Simulation summary

formula	space group	case	functional	remark	result
reaction ZrCl* + H* → Zr* + HCl* on Al-terminated D023-ZrAl3(110)	-	-	optB88-vdW//rev-vdW-DF2	the same calculation in rev-vdW-DF2 missed its lab check; a lower minimum lies just before the saddle; no saddle was found on the path; the top lies below the separated reactants or products	energy of the proposed path's top above the separately adsorbed reactants 2.65 eV
gaseous InH2Br	-	name: bromodihydridoindium	binary-encounter-Bethe (BEB) theory on G0W0 levels//ωB97X-D3(BJ)	not checked against measurements	total electron-impact ionization cross section at 12 eV 0.633 Å²; total electron-impact ionization cross section at 15 eV 2.28 Å²; total electron-impact ionization cross section at 20 eV 4.65 Å²; total electron-impact ionization cross section at 30 eV 7.38 Å²; total electron-impact ionization cross section at 50 eV 9.35 Å²; total electron-impact ionization cross section at 70 eV 9.55 Å²
fivefold site on the (100) surface of ScF$_{3}$	-	ligand transfer F* + AlCl(CH3)2 → Cl* + AlF(CH3)2, which hands Cl to a top Sc atom (originally bonded to 5 F; already with 1 Cl in place of as many F), simulation cell with a 1.62 nm² cross-section parallel to the surface	HSE06-D3(BJ)//r2SCAN+rVV10	not checked against measurements	adsorption energy before reaction (negative if bound) -2.21 eV
cleavage of the Ti–O bond by H$_{3}$PO$_{4}$ in water for the Ti(OH)$_{2}$F-OTi(OH)$_{3}$ cluster model of TiO$_{2}$	-	pathway with the entering group first bound to the metal, at 1 M etchant with 3 more explicit waters	r2SCAN-D4/SMD//B3LYP-D4	this method missed its lab check; includes the metal's uptake of water; the metal may hold too few waters; forms with a further bridge, which can be much lower, were left out	Gibbs energy of the reactant complex relative to the separated reactants (25 °C) -38.2 kJ/mol; Gibbs energy of the first transition state relative to the separated reactants (Ti-O forms, 25 °C) -18.9 kJ/mol; Gibbs energy of the first intermediate relative to the separated reactants (with the bond whole and a new group other than water on the metal, 25 °C) -57.5 kJ/mol; Gibbs energy of the second transition state relative to the separated reactants (2 H transfers, 25 °C) -19.7 kJ/mol; Gibbs energy of the second intermediate relative to the separated reactants (with the bond whole and a new group other than water on the metal, 25 °C) -37.7 kJ/mol; Gibbs energy of the product complex relative to the separated reactants (25 °C) -18.7 kJ/mol
amorphous In-Ga-Zn oxide (In:Ga:Zn = 5:1:3)	-	O atom (neighbours Ga at 1.84 Å (which has 4 O), Zn at 1.94 Å (4 O), In at 2.13 Å (5 O); 2.44 Å from the defect) at an O vacancy with one H 2.4 Å away (charge -1; as H on metal; the missing O was bonded to 2 In, 1 Ga and 1 Zn; the metals nearest to the vacant site are In at 1.5 Å, In at 1.8 Å, Zn at 2.6 Å, Ga at 2.9 Å and Zn at 3.7 Å)	HSE06 on r2SCAN geometries	such values missed their lab check; a learned potential made the glass; it may ionize in a larger cell; metals trap two of the electrons, and in HSE06 such forms are almost never as stable as charge +1	quadrupole coupling C_Q of ¹⁷O 6.52 MHz; field-gradient asymmetry η 0.16
otherwise H-terminated Si(001)-2×1	-	band of the Si-Ge stretch of GeH3 bonded to Si (mixed with the motion of the slab's own bonds; one mode per cell) at the reacting site after the step Ge2H6(g) → GeH3* + GeH3* (at the two atoms of one dimer (bare Si and bare Sn)), cell covering 2.4 square nanometres	rev-vdW-DF2	not checked against measurements; the product may have lower forms; less sure, as it couples to atoms that were held	infrared intensity (per cell, field normal to the surface) 0.0 km/mol
Si$_{0.5}$Ge$_{0.5}$(100) surface with OH bound to the Si atom and H to the Ge atom of each dimer, on alternating sides of the row	-	surface Ge atom (bonded to 3 Si, and to Sn of the adsorbate; 1.5 Å below the adsorbate-free surface's top heavy atom) beside reacted Sn(NMe2)4 (turned into C8H26N4Sn (with H2 from the slab, on Ge)), coverage 0.82 × 10¹⁴ cm⁻²	PBEsol ΔSCF on r2SCAN+rVV10 geometries	its lab check passed, but had no case like this; one random arrangement of the alloy; a 3p hole stands in for the 3d one; other products may be lower	core-level Ge 3d5/2 binding energy (from the vacuum level of the adsorbate-free surface, calibrated to one measured line) 33.54 eV; core-level Ge 3d5/2 binding-energy shift (relative to the substrate's own line) 0.17 eV
polar orthorhombic (Pca21) Hf0.25Zr0.75O2 with Sr on 6.25% of the cation sites and compensating vacancies on 3.12% of the O sites	-	stress-free, one quasi-random Zr23Hf7Sr2O62 cell	HSE06 hybrid DFT	not checked against measurements	lattice constant a 5.287 Å; lattice constant b 5.060 Å; lattice constant c 5.129 Å
β-gallium sesquioxide	-	Sn–Zn defect pair (Sn$_\text{Ga}$–Zn$_\text{Ga}$), charge state 0, at the Ga site coordinated by 6 O at 1.94–2.07 Å	r2SCAN meta-GGA	-	Bader charge of Ga (one atom 4.0 Å from the defect's centre) 2.00 e; Bader charge of Ga (one atom 4.5 Å from the defect's centre) 2.00 e; Bader charge of Ga (one atom 4.7 Å from the defect's centre) 2.00 e
amorphous indium gallium zinc oxide with an atomic ratio of In:Ga:Zn = 4:1:1	-	In atom (bonded to 6 O; 2.76 Å from the defect) at interstitial H (charge +1; as a hydroxyl; nearest metals In at 2.5 Å, In at 2.5 Å, In at 2.8 Å, In at 3.0 Å and In at 3.3 Å)	r2SCAN meta-GGA	not checked against measurements; a learned potential made the glass; without the cell's charged background, about 0.2 eV higher per unit of positive charge; with the core hole its sign may differ	initial-state In 1s binding-energy shift (relative to its element's mean in the defect-free film) -0.33 eV; initial-state In 1s binding-energy shift (relative to the same atom without the defect) 0.25 eV
the reaction Co(CH2CHCH2)(CO)3* → Co(CH2CHCH)(CO)3* + H* on Co/Si-terminated CoSi(100) precovered with 20.5 Co per nm²	-	1.56 nm² cell	RPBE//rev-vdW-DF2	may include the slab's own magnetism; the clean surface was searched harder than the layer; DFT didn't follow the whole path; the clean surface's value is doubtful; it binds differently on the clean surface	energy of the transition state less that on the clean surface, both relative to the gas -0.54 eV
α-quartz SiO2(0001) with 9.7 geminal silanols per nm²	-	etch step (*O)2Si(OH)2 + HF(g) + MeOH(g) → (*O)2SiF(OH) + CH3OH(g) + H2O(g) (HF replacing OH, with MeOH as the proton's relay), 1.44 nm² cell	rev-vdW-DF2//r2SCAN+rVV10	r2SCAN+rVV10 missed its lab check on barriers	activation barrier (from the adsorbed state) 0.72 eV; transition-state energy (relative to the separated reactants) -0.40 eV; reverse barrier (from the adsorbed products) 0.57 eV; overall barrier (largest rise from any state to a later one, desorption included) 1.14 eV
the gas-phase dissociation Ru(PF3)5 → Ru(PF3)4 + PF3	-	-	B2GP-PLYP-D3(BJ)//ωB97X-D3(BJ)	not checked against measurements	bond dissociation energy at 0 K 2.05 eV
NH$_{2}$ overlayer on Ir(100)	-	1.19 nm² of surface per periodic cell	optB88-vdW//rev-vdW-DF2	-	mean formation energy per adsorbate (0.8 per nm², against NH3(g) and H2(g)) -1.08 eV; mean formation energy per adsorbate (3.4 per nm², against NH3(g) and H2(g)) -1.03 eV; mean formation energy per adsorbate (5.0 per nm², against NH3(g) and H2(g)) -0.94 eV; mean formation energy per adsorbate (6.7 per nm², against NH3(g) and H2(g)) -0.88 eV; mean formation energy per adsorbate (7.6 per nm², against NH3(g) and H2(g)) -0.74 eV; mean formation energy per adsorbate (8.4 per nm², against NH3(g) and H2(g)) -0.63 eV
decomposition of chemisorbed or physisorbed CoH(PF$_{3}$)$_{2}$ to surface-bound Co(PF$_{3}$)$_{2}$ and H on Co/Si-terminated CoSi$_{2}$(110)	-	-	RPBE//rev-vdW-DF2	this method puts whole depositions too far uphill	reaction energy (each species adsorbed separately) 0.10 eV
Fe on Ga's site with added H near the interface of amorphous SiO2 on amorphous InGaZnO4	-	2.6 Å into the amorphous InGaZnO4 from interface 1	HSE06 hybrid DFT	one site in one model	net spin moment (charge state +2) 4 μB; largest Hirshfeld spin of one atom, on Fe (charge state +2) 3.40 μB
bare (111) facet of bixbyite-structured In$_{2}$O$_{3}$	-	reaction InCl3* + PMe3(g) → InCl3(PMe3)* at a top In atom (originally bonded to 5 O), simulation cell with a 1.78 nm² cross-section parallel to the surface	ωB97M-V//r2SCAN+rVV10	not checked against measurements; a state may be metastable; the last uptake includes an O atom's return to its site	reaction energy of the ligand's uptake -1.01 eV
reaction AlH3(N(CH3)3)* → AlH3* + N(CH3)3* on Al-terminated γ-TiAl(110) precovered with 8.8 CH3 per nm²	-	1.37 nm² of surface per periodic cell	RPBE//rev-vdW-DF2	the surface itself rearranges; counts from the reactant's rearranged layer; the search may have missed a lower arrangement of the layer; may include a further rebuilding of the surface; the layer is metastable; only an estimate, as no saddle converged	energy of the transition state relative to the gas-phase reactant 0.01 eV; energy of the transition state less that on the clean surface, both relative to the gas 0.22 eV
alpha-quartz germanium(IV) oxide	-	F–F defect pair (F$_\text{O}$–F$_\text{O}$), charge 0, atom: F with 1 Ge at 1.77 Å, part of the defect	r2SCAN meta-GGA	-	Bader charge of F (ground state) -0.74 e
4H-carborundum	-	P–vacancy defect pair (P$_\text{C}$–V$_\text{C}$), C(k) and C(k) sites, total magnetization 0 μ_B (q = +3) and 1 μ_B (q = +2)	r2SCAN + one-dimensional multiphonon theory with HSE06 coupling	the pair isn't bound at some charges; the repulsion is overstated; such values missed their lab check badly, and real capture can be far faster	direct multiphonon capture cross-section at 300 K (hole capture at charge +2) 2.9e-19 cm²
SiO2 on Si(001)	-	O atom (bonded to 2 Si at 1.60 to 1.66 Å with an angle of 136°; 3.3 Å from the defect's centre; 0.6 Å into the Si from the interface) at a Si dangling bond (backed by three Si, a model of the Pb1 centre) with P in place of the Si (charge 0; 0.6 Å into the Si from the interface) in a stack	HSE06 ΔSCF	atoms' shifts narrowly missed their lab check; one small model of the interface; includes this model's interface dipole	core-level O 1s binding-energy shift (relative to the mean line inside the amorphous SiO2 without the defect) -1.47 eV
gallium aluminum arsenide (Ga$_{7}$AlAs$_{8}$)	No. 216	K replacing Al (K$_\text{Al}$), ordered alloy	r2SCAN with HSE06 band edges + a polaron self-interaction correction	spin-orbit coupling matters here, and is left out; may be too deep; a charge may not be stable	transition level above valence band (-1/-2) 0.90 eV; transition level below conduction band (-1/-2) 0.59 eV
decomposition of chemisorbed or physisorbed Hf(NH$_{2}$)I$_{3}$ to surface-bound Hf(NH)I$_{3}$ and H on Hf/N-terminated HfN(100)	-	-	RPBE//rev-vdW-DF2	-	activation barrier from the adsorbed reactant 1.42 eV
the gas-phase protolysis Ru(CH3)Cp(CO)2 + HI → Ru(CH3)I(CO)2 + CpH	-	-	ωB97M-V//ωB97X-D3(BJ)	this method missed its lab check on activation energies	activation enthalpy at 298 K (from separated reactants, singlet path) 110.7 kJ/mol